Formula & Space group & System & Functional & Remark & Result \\
\hline
CoGa₂Ru & P4/mmm & - & r²SCAN & - & theoretical band gap E_g 0.00 eV \\
CoPdZn₁₀ & C2/m & - & HISS & - & average DOS within approximately ±0.4 eV of the Fermi level 0.223 states/eV per atom \\
H₂O₆P₂Zr & P-3m1 & - & DFT-LDA & - & theoretical band gap E_g 4.37 eV \\
CaRhSi & P4/nmm & - & HSE & - & wavenumber of the lowest-lying optical phonon at the Brillouin zone centre (negative if imaginary) 163.3 1/cm \\
CaCu₂GaSi & I4mm & - & PET-OMat-S (machine-learned potential) & - & C44 32.09 GPa; Poisson's ratio (Hill) 0.314; longitudinal sound velocity v_l (polycrystalline) 4.867 km s⁻¹; polycrystalline transverse sound velocity 2.532 km s⁻¹; elastic Debye temperature θ_D 326.8 K \\
Pt2SSe3 & Cm & at 2 GPa & rVV10 & - & average DOS within approximately ±0.2 eV of the Fermi level 0.218 states/eV per atom \\
AgAl₂CuTi₂ & P-6m2 & - & MACE-MPA-0 (machine-learned potential) & - & formation energy from the elements -0.22 eV per atom \\
scandium monoselenide & P6₃mc & - & rSCAN & - & average DOS within approximately ±0.2 eV of the Fermi level 1.668 states/eV per atom; Fermi-surface average of v_F 1.437 10⁵ m/s; energy per atom referenced to the P63/mmc structure 448.1 meV per atom \\
CoIrW₂ & P4/mmm & lattice fixed to that of W₂IrRh & r²SCAN & - & nearest-neighbor distance averaged over all atoms 2.711 angstrom; ⟨d⟩ from the Co site to its 12 NNs 2.716 angstrom \\
γ-cesium lead iodide & - & ε_biax = +1% in the (001) plane, all other strains zero & HSE & - & theoretical band gap E_g 3.23 eV \\
VFe3 & Pm-3m & +0.5% uniaxial strain along [111] & r²SCAN & doubtful & a 3.623 angstrom; crystallographic density D_x 7.632 g cm⁻³; nearest-neighbor distance averaged over all atoms 2.552 angstrom; distance from vanadium to the closest atom in its first coordination shell 2.552 angstrom; longest V–neighbour distance in the first coordination sphere 2.571 angstrom; avg. transverse strain ε_T -0.648 % \\
In3GaAlAs5 & R3m & - & PET-OMAD-S (machine-learned potential) & - & wavenumber of the lowest-lying optical phonon at the Brillouin zone centre (negative if imaginary) 32.68 1/cm; orientation-averaged phonon thermal conductivity at 300 K 11.47 W/m·K; phonon thermal conductivity perpendicular to the c-axis at 300 K 13.13 W/m·K; lattice thermal conductivity (κ_xx + κ_yy + κ_zz)/3 at 300 K with one isotope per element 11.51 W/m·K \\
Rb2MnCl5Br & I4mm & - & TASK & - & max. atomic spin moment m_s 3.366 Bohr magnetons \\
Ag2SnS2Se & Cmc21 & - & PET-OMat-S (machine-learned potential) & - & wavenumber of the lowest-lying optical phonon at the Brillouin zone centre (negative if imaginary) 28.58 1/cm; orientation-averaged phonon thermal conductivity at 300 K 0.477 W/m·K; lattice thermal conductivity (κ_xx + κ_yy + κ_zz)/3 at 300 K with one isotope per element 0.478 W/m·K \\
calcium peroxide & C2/c & - & HSE06+BSE & - & E_b (lowest direct exciton) 3.106 eV; lowest optically allowed excitonic transition energy 4.648 eV \\
AlNbO₆Pb₂ & Fm-3m & - & MACE-MPA-0 (machine-learned potential) & - & bulk modulus B_0 160 GPa \\